First-principles data

trigonal Ba3HfZr2O9 in P-3m1, no. 164
functional: MACE-MPA-0 (machine-learned potential)
volume: 15 Å³ per atom

Al8P7As in R3m
functional: PET-OMAD-S (machine-learned potential)
volume: 21 Å³ per atom

InTaSe4 in P2/c
functional: DFT-r2SCAN
volume: 25 Å³ per atom

rhombohedral NbWCuAl3 in R3m, no. 160
functional: DFT-r2SCAN
volume: 14 Å³ per atom